r2SCAN gives La3ScO (space group Pm-3m, No. 221) a near-Fermi-level density of states (DOS, window half-width ≈ 0.4 eV) of 0.945 states/eV per atom.
HSE06 predicts that Hf2Pt2S2Te5Se (space group Cm, No. 8) (remark: doubtful: it relaxed to a cell whose proportions differ from the given one's by over 8%) has an E_f of -0.76 eV per atom.